Calculated properties

[HSE06 on r2SCAN geometries] amorphous InGaZnO4 of low density (5.24 g/cm³), O atom (bonded to 3 In at 2.07 to 2.12 Å), defect-free, quenched sample 1 (remark: such values missed their lab check; a learned potential made the glass): nuclear quadrupole coupling constant C_Q of ¹⁷O = 5.05 MHz